Computed values

crystal  space group  system  functional  remark  defect formation energy [eV]
Cd2Hg4STe5  No. 156  neutral S-on-Te antisite defect (STe) (site 5 of 5), 36-atom cell, from the pure elements  r²SCAN+rVV10  doubtful: it includes the strain energy of another functional's geometry  0.1